Computed values

## YPd7 in Fm-3m, No. 225
SG4 results
electronic density of states near the Fermi level (within about 0.2 eV): 1.114 states/eV per atom
polycrystalline shear modulus in the Voigt-Reuss-Hill approximation: 56.01 GPa
Hill-averaged Young's modulus: 151.4 GPa
elastic tensor component C11: 210.0 GPa
elastic tensor component C12: 150.8 GPa
elastic tensor component C44: 85.75 GPa